Simulation summary

crystal, symmetry, theory, mean atomic volume [Å³ per atom]
Gd2AsO5, "P-1, No. 2", r2SCAN, 15
Ca2Rh3Bi5, "Cmc21, No. 36", r2SCAN+rVV10, 24
Cr4O(PO4)2, "P21/c, No. 14", r2SCAN+U, 12
Ti10Sn3Sb3, "P-62m, No. 189", PBEsol, 18